First-principles data

HSE06@PBE run on chalcopyrite BeSiAs2 (space group I-42d, no. 122) finished: calculated Eg (direct) = 1.682 eV